First-principles data

We ran r2SCAN+rVV10 on monoclinic La2Pt2NiPd7 (C2/m, no. 12) and found that its ΔHf is -0.61 eV per atom.

When rhombohedral YNiCuZn (R3m, no. 160) is calculated with PET-OMat-S (machine-learned potential), the ΔHf is -0.33 eV per atom.

When hexagonal Sc3CoIn3Ge2 (P-62m, no. 189) is calculated with HSE06 (remark: doubtful: it includes the strain energy of another functional's geometry), the ΔHf is -0.50 eV per atom.

When Fe2Co2Pd4As3P (Fmm2) is calculated with PBEsol, the ΔHf is -0.41 eV per atom.

We ran r²SCAN on triclinic ScPd4Au5 (P-1, no. 2) and found that its ΔHf is -0.42 eV per atom.

We ran PET-OMAD-S (machine-learned potential) on Ta3WSe8 (Cm) (remark: doubtful: it includes the strain energy of another functional's geometry) and found that its ΔHf is -0.77 eV per atom.

We ran SevenNet-l3i5 (machine-learned potential) on orthorhombic Co2HfSiGe (Cmcm, no. 63) and found that its ΔHf is -0.63 eV per atom.

When trigonal Ni9Ga3BC2 (P-3m1, no. 164) is calculated with PET-OMat-S (machine-learned potential), the ΔHf is -0.12 eV per atom.

We ran OFR2 on tetragonal MgZr3Ti2 (P4/mmm, no. 123) (remark: doubtful: it includes the strain energy of another functional's geometry) and found that its ΔHf is 0.03 eV per atom.

When monoclinic Lu2NbVO8 (C2, no. 5) is calculated with r²SCAN (remark: doubtful: it includes the strain energy of another functional's geometry), the ΔHf is -3.36 eV per atom.

We ran MACE-MPA-0 (machine-learned potential) on tetragonal Ta4Ru2NiPdSn4 (I-4, no. 82) and found that its ΔHf is -0.14 eV per atom.

When monoclinic ScNbO4 (scandium orthoniobate) (C2/c, no. 15) is calculated with LDA (remark: doubtful: it includes the strain energy of another functional's geometry), the ΔHf is -3.37 eV per atom.

When Y2C (Fd-3m) is calculated with PBEsol, the ΔHf is -0.32 eV per atom.

We ran r2SCAN+D3(BJ) on monoclinic Zr2TiVTe8 (C2/m, no. 12) and found that its ΔHf is -0.83 eV per atom.

We ran r²SCAN on tetragonal Rb2SnBr2Cl4 (I4/mmm, no. 139) and found that its ΔHf is -1.68 eV per atom.

When tetragonal NpFe2Si2 (I4/mmm, no. 139) is calculated with PBEsol, the ΔHf is -0.40 eV per atom.